Relaxed structures from a DFT study of a free-standing (010) film of 6 cation layers cut from polar orthorhombic (Pca21) HfO2; polar axis c, at +3% biaxial strain, bare

They can include metastable forms, forms that only their symmetry keeps from distorting, and reference structures, such as a clean host or a free molecule. Many lattices were held, and may come from another functional. Learned potentials proposed many of the starting structures, and made any amorphous part.

A film (12 Hf and 24 O atoms), relaxed in r2SCAN+rVV10:
36
Lattice="5.1893 0 0 0 5.3815 0 0 0 29.1" pbc="T T F"
O 0.855 1.913 7.012
O 3.449 4.604 7.012
Hf 2.204 0.535 7.795
Hf 4.799 3.225 7.795
O 3.305 2.078 8.538
O 0.71 4.769 8.538
O 0.208 2.646 9.749
O 2.803 5.337 9.749
Hf 3.938 1.494 10.522
Hf 1.344 4.184 10.522
O 2.487 2.651 11.316
O 5.082 5.342 11.316
O 4.738 2.232 12.406
O 2.143 4.923 12.406
Hf 0.635 0.717 13.208
Hf 3.23 3.408 13.208
O 2.15 1.882 14.011
O 4.745 4.573 14.011
O 5.077 1.448 15.094
O 2.482 4.139 15.094
Hf 1.402 2.613 15.897
Hf 3.997 5.304 15.897
O 2.486 1.094 16.696
O 5.081 3.785 16.696
O 4.752 0.664 17.791
O 2.157 3.355 17.791
Hf 3.252 1.84 18.581
Hf 0.657 4.531 18.581
O 2.168 0.317 19.349
O 4.762 3.007 19.349
O 2.657 2.433 20.566
O 0.062 5.124 20.566
Hf 1.56 0.885 21.304
Hf 4.154 3.576 21.304
O 0.21 2.264 22.088
O 2.805 4.955 22.088
